Simulation summary

According to one-shot HSE06 on r²SCAN+rVV10 orbitals and geometries, a substrate-free HfO2 film 4 cation layers thick, cut parallel to the (101) plane of the tetragonal P42/nmc crystal (indexed with a = 3.6 Å, b = 3.6 Å, c = 5.2 Å, no adsorbates) (remark: not checked against measurements; the k-mesh can miss a band edge) has an IP (average of both sides) of 7.91 eV, a depth of the conduction band minimum below the vacuum level, averaged over both faces of 1.88 eV and a computed E_gap (counting any surface states) of 6.03 eV.